Simulation summary

According to r²SCAN+rVV10, the (101) surface of NaCa2SbO (P4/mmm) has an ionisation energy of 2.42 eV.

According to r2SCAN meta-GGA, a (1 1 0)-oriented surface of CaTiN2 (I-42d) has an ionisation energy of 4.05 eV.

At the r²SCAN+U level, a (11-20)-oriented surface of majindeite (Mg2Mo3O8) shows an ionisation energy of 6.05 eV.

According to r²SCAN+rVV10, a (0001)-oriented surface of Pt3TiO8 (R-3m) has an ionisation energy of 7.43 eV.

At the r²SCAN+rVV10 level, a (0001)-oriented surface of zinc nitrate (Zn(NO3)2) (R-3) shows an ionisation energy of 7.53 eV.

According to r2SCAN meta-GGA, the (010) surface of CuInHfS3 (Cmcm) has an ionisation energy of 4.58 eV.

According to r2SCAN meta-GGA, a (1 0 -1)-oriented surface of GeB2As4O11 (C2) has an ionisation energy of 6.77 eV.

According to r2SCAN meta-GGA, a (1 0 2)-oriented surface of AgGaGe2P4 (I-42m) has an ionisation energy of 5.25 eV.

At the r2SCAN meta-GGA level, a (0 1 0)-oriented surface of BeAl3As3Te (Pmn21) shows an ionisation energy of 5.41 eV.

At the r2SCAN meta-GGA level, a (1 0 0)-oriented surface of Li2CuTaSe4 (P-42m) shows an ionisation energy of 4.41 eV.

According to r2SCAN meta-GGA, a (0 1 0)-oriented surface of Zn5Ga12O2N14 (Imm2) has an ionisation energy of 4.69 eV.

At the r2SCAN meta-GGA level, a (0001)-oriented surface of ordered K0.5Na0.5Cu3S2 (R-3m) shows an ionisation energy of 3.18 eV.